r²SCAN+rVV10 gives the reaction HfCl4 → HfCl3* + Cl* (opening one of the surface's Si-N bonds) on Si$_{3}$N$_{4}$ (amorphous, 4.3 F and 4.3 NH per nm² of surface) (cell footprint 1.16 nm²) (remark: not checked against measurements; its edge-sharing tetrahedra may be unusually reactive; one patch of a glass that a learned potential made; the slab has a lower form) an E(adsorbed products) − E(separated reactants) of -0.46 eV.
RPBE//rev-vdW-DF2 predicts that the surface reaction MoF(ads) + H(ads) → Mo(ads) + HF(ads) on Mo(321) (remark: this method puts whole depositions too far uphill) has a ΔE$_{r}$ (each adsorbed species calculated separately) of 1.99 eV.
optB88-vdW//rev-vdW-DF2 gives H$_{2}$* + F* → HF* + H* on an Si-terminated Mo$_{3}$Si(110) slab (remark: not checked against measurements) a ΔE$_{r}$ (each adsorbed species calculated separately) of 1.33 eV.
rev-vdW-DF2//r²SCAN+rVV10 gives the reaction O-H* + Ru(EtCp)2 → O-Ru(EtCp)* + EtCpH (Ru(EtCp)2 = bis(ethylcyclopentadienyl)ruthenium) at a full inhibitor layer of butylphosphonic acid (bound by BuPO3H2 + OH* → PC4H10O3* + H2O; 4.7 per nm²), less one molecule per cell, on non-crystalline Ta$_{2}$O$_{5}$ with 4.7 surface OH groups per square nanometer (cell footprint 1.27 nm²) (remark: not checked against measurements; one patch of a glass that a learned potential made; the reference layer relaxed to a lower form; the slab has a lower form) an E(adsorbed products) − E(separated reactants) of 1.86 eV.